Calculated properties

Within rev-vdW-DF2, CpH adsorbed on bare Ru(0001) (adsorbed as the whole molecule, 0.99 per square nanometre) is found to have a shortest bond from adsorbate C to surface Ru of 2.18 Å.